Calculated properties

HISS gives an O vacancy with added SH near the interface of amorphous HfO2 on amorphous In2O3 (0.6 Å into the amorphous In2O3 from interface 1) (remark: one site in one model; shallow levels aren't counted; the passivant doesn't stay bonded at the defect; includes a wider rearrangement of the stack; a more oxidized form may be more stable; its depth differs with its charge) a lowest-formation-energy charge state with the Fermi level at the valence band edge of amorphous In2O3 of 6 e.